{"formula": "individual B atom on the (100) surface of Pd", "xc": "GGA-PBEsol", "shortest distance to an Pd atom at the most stable adsorption site [Å]": 2.02, "perpendicular height over the clean surface's highest atom, in the most favorable site [Å]": 0.21, "Bader charge at the most stable site [e]": 0.45, "magnitude of the Hirshfeld atomic spin population N↑ − N↓ of the adatom at the minimum-energy site [Bohr magnetons]": 0.00}
{"formula": "one Pd atom adsorbed on two epitaxial Pd monolayers constrained to the in-plane lattice of their Mo(110) substrate", "xc": "r2SCAN+rVV10", "remark": "probably depends on the cell's size; the added element's arrangement is assumed", "nearest Pd neighbor distance in the transition-state geometry of the most favorable hop [Å]": 2.51, "z_TS − z_top(clean) for the lowest-barrier hop [Å]": 1.91, "net Bader charge at the saddle point of the lowest-energy hopping path [e]": 0.03, "adatom spin moment magnitude (Hirshfeld) at the lowest-barrier hopping saddle point [Bohr magnetons]": 0.13}